r²SCAN-L run on HfY2MgO6 (R-3) finished: computed smallest direct gap = 4.782 eV
HSE06 run on CdAg2GeS4 (I-4), +0.75% biaxial strain in the (001) plane finished: computed smallest direct gap = 1.967 eV, energy relative to the unstrained cell = 0.405 meV/atom, mean in-plane stress, positive in tension = 0.367 GPa [experiment: unstrained CdAg2GeS4 (orthorhombic, Pna2_1, Pna21): band gap = 2.32 eV]
MACE-MPA-0 (machine-learned potential) run on ZrHf3C (Pm-3m) finished: bulk modulus = 121 GPa
GFN1-xTB (tight binding) run on wurtzite SiGe (P63mc) finished: volume = 23.2 Å³ per atom
PBEsol run on CdMg3O4 (P-43m) finished: energy of formation = -2.22 eV per atom
r²SCAN+D3(BJ) run on NaLiH4O2BrI (Pm) finished: mean electronic relative permittivity = 2.807, long-wavelength refractive index (mean over directions) = 1.675
r²SCAN run on AgYS2 (P3m1) finished: volume = 23.3 Å³ per atom
vdW-DF2 run on InRbCs2F4 (P2/m) finished: bulk modulus = 28 GPa
PET-OMat-S (machine-learned potential) run on Ga3AlAg6Eu2 (P-6m2) (remark: without LO-TO splitting) finished: top optical phonon = 272 cm⁻¹
LDA run on magnesium chromate (Cmcm), on the lattice of MgMoO4 finished: computed smallest direct gap = 2.371 eV
EV93 run on SrMgNF (R3m) finished: computed band gap = 1.73 eV
PBEsol run on IrHf (P4/mmm), on the lattice of NbIr finished: computed band gap = 0.00 eV
MACE-MPA-0 (machine-learned potential) run on CaAg2SiS4 (I222) finished: energy of formation = -0.81 eV per atom
MACE-MPA-0 (machine-learned potential) run on Cr4NbTaC4N2 (Imm2) finished: energy of formation = -0.22 eV per atom
rVV10 run on TiZr3Se2Te6 (P2/m), +2% biaxial strain in the (001) plane finished: volume = 30.3 Å³ per atom
r²SCAN run on BaTa2As2O11 (R-3m), +2.4% biaxial strain in the (11-20) plane, other dimensions held finished: energy relative to the unstrained cell = 9.634 meV/atom, mean in-plane stress, positive in tension = 3.893 GPa